First-principles data

compound; space group; system; functional; remark; result
Hf3S4Se2; -; neutral vacancy on the Se sublattice in a sheet, 27-atom cell; PBEsol; -; "out-of-plane distance between the outermost atoms 3.301 Å; mean radial shift ⟨Δr⟩ of the defect's first neighbours (negative if inward) 0.295 Å; largest displacement of a host atom 0.303 Å"
ordered InSe0.5S0.5; -; Sb-for-Se substitution in a sheet, 11.1% Sb; PBE; -; "out-of-plane distance between the outermost atoms 5.808 Å; mean dopant–neighbour distance over the 3 closest atoms 2.874 Å; relative change in area per atom -0.112 %"
iron(II) sulfide (FeS); -; Au-for-Fe substitution in a sheet, 12.5% Au; LDA; -; "out-of-plane distance between the outermost atoms 2.462 Å; mean dopant–neighbour distance over the 4 closest atoms 2.381 Å; relative change in area per atom 3.738 %"
ordered AlSe0.5S0.5; -; neutral vacancy on the Al sublattice (next to 1 Al and 3 Se) in a sheet, 36-atom cell; PBEsol; -; "out-of-plane distance between the outermost atoms 5.029 Å; mean radial shift ⟨Δr⟩ of the defect's first neighbours (negative if inward) -0.715 Å; largest displacement of a host atom 1.082 Å"
niobium disulfide (NbS2); -; neutral vacancy on the S sublattice in a sheet, 36-atom cell; PBE; -; "out-of-plane distance between the outermost atoms 3.189 Å; mean radial shift ⟨Δr⟩ of the defect's first neighbours (negative if inward) 0.254 Å; largest displacement of a host atom 0.621 Å"
TiReS4; -; Bi-for-Re substitution in a sheet, under -0.75% of biaxial strain in its plane, 16.7% Bi; PBEsol; -; "out-of-plane distance between the outermost atoms 3.260 Å; mean dopant–neighbour distance over the 6 closest atoms 2.646 Å; relative change in area per atom 0.000 %"
CuBr2; -; neutral Br vacancy in a sheet, 36-atom cell; PBE; -; "out-of-plane distance between the outermost atoms 3.255 Å; mean radial shift ⟨Δr⟩ of the defect's first neighbours (negative if inward) 0.394 Å; largest displacement of a host atom 0.873 Å"
GeSe; -; neutral Se vacancy in a sheet, 36-atom cell; PBEsol; -; "out-of-plane distance between the outermost atoms 2.793 Å; mean radial shift ⟨Δr⟩ of the defect's first neighbours (negative if inward) -0.364 Å; largest displacement of a host atom 0.596 Å"
3R graphite (carbon); -; nanosheet, 3 layers; rev-vdW-DF2; doubtful: differences from other cells or methods may come from unequal k-meshes, smearings or other settings; "out-of-plane distance between the outermost atoms 6.658 Å; mean interlayer d-spacing 3.329 Å"
BiSb3Se3Te3; -; neutral Se-on-Sb antisite (next to 3 Se) in a sheet, 20-atom cell; PBEsol; -; "out-of-plane distance between the outermost atoms 7.527 Å; mean radial shift ⟨Δr⟩ of the defect's first neighbours (negative if inward) 0.148 Å; largest displacement of a host atom 0.803 Å"
tungsten diselenide (WSe2); -; Nb-for-W substitution in a sheet, 8.33% Nb; r²SCAN; -; "out-of-plane distance between the outermost atoms 3.358 Å; mean dopant–neighbour distance over the 6 closest atoms 2.579 Å; relative change in area per atom 0.555 %"
In4Ga2Se5S; -; neutral Se vacancy (site 4 of 5) in a sheet, 36-atom cell; PBEsol; -; "out-of-plane distance between the outermost atoms 5.327 Å; mean radial shift ⟨Δr⟩ of the defect's first neighbours (negative if inward) -0.260 Å; largest displacement of a host atom 0.404 Å"
BiSb3Te6; -; neutral Te-on-Sb antisite (site 1 of 3) in a sheet, 20-atom cell; LDA; -; "out-of-plane distance between the outermost atoms 7.400 Å; mean radial shift ⟨Δr⟩ of the defect's first neighbours (negative if inward) 0.078 Å; largest displacement of a host atom 0.325 Å"
antimony telluride (Sb2Te3); -; Bi-for-Te substitution (6-fold site) in a sheet, under -0.5% of biaxial strain in its plane, 4.76% Bi; LDA; -; "out-of-plane distance between the outermost atoms 7.372 Å; mean dopant–neighbour distance over the 6 closest atoms 3.104 Å; relative change in area per atom 0.000 %"
TiBr3; -; Te substituting for Br in a sheet, 4.17% Te; PBE; -; "out-of-plane distance between the outermost atoms 3.503 Å; mean dopant–neighbour distance over the 2 closest atoms 2.632 Å; relative change in area per atom 0.507 %"
gallium selenide (GaSe); -; neutral vacancy on the Se sublattice in a sheet, 36-atom cell; PBE; -; "out-of-plane distance between the outermost atoms 5.083 Å; mean radial shift ⟨Δr⟩ of the defect's first neighbours (negative if inward) -0.263 Å; largest displacement of a host atom 0.316 Å"
lutetium dihydride (LuH2); -; (111) slab, about 14 Å thick, with I for the outermost H; PBE; -; "out-of-plane distance between the outermost atoms 15.72 Å; distance from a substituted site to the nearest host atom in the film 2.976 Å"
HfZrSeS3O2; -; As substituting for O (next to 1 S) in a sheet, under -2% of biaxial strain in its plane, 25% As; PBE; -; "out-of-plane distance between the outermost atoms 6.488 Å; mean shortest interatomic distance from the doping site 2.255 Å; relative change in area per atom 0.000 %"
Mg2H2O3; P-3m1; sheet, 1 layer; r2SCAN+D3(BJ); -; "out-of-plane distance between the outermost atoms 6.414 Å; cell parameter a 3.039 Å"
ordered In0.75Ga0.25Se; -; Sn-for-In substitution (site 3 of 3) in a sheet, 16.7% Sn; PBEsol; -; "out-of-plane distance between the outermost atoms 5.412 Å; mean dopant–neighbour distance over the 4 closest atoms 2.737 Å; relative change in area per atom 1.139 %"
SnSSe; -; Cl-for-S substitution in a sheet, 8.33% Cl; PBEsol; -; "out-of-plane distance between the outermost atoms 3.184 Å; mean dopant–neighbour distance over the 3 closest atoms 2.796 Å; relative change in area per atom 0.686 %"
iron(II) iodide (FeI2); -; Ga-for-Fe substitution in a sheet, under +0.5% of biaxial strain in its plane, 8.33% Ga; PBE; not the ground state; "out-of-plane distance between the outermost atoms 3.245 Å; mean dopant–neighbour distance over the 6 closest atoms 2.860 Å; relative change in area per atom 0.000 %"
Mg2SnBr6; -; neutral vacancy on the Mg sublattice in a sheet, 27-atom cell; PBE; -; "out-of-plane distance between the outermost atoms 3.436 Å; mean radial shift ⟨Δr⟩ of the defect's first neighbours (negative if inward) 0.272 Å; largest displacement of a host atom 0.589 Å"
AlN; -; neutral Al vacancy in a sheet, 32-atom cell; PBE; -; "out-of-plane distance between the outermost atoms 0.000 Å; mean radial shift ⟨Δr⟩ of the defect's first neighbours (negative if inward) 0.104 Å; largest displacement of a host atom 0.104 Å"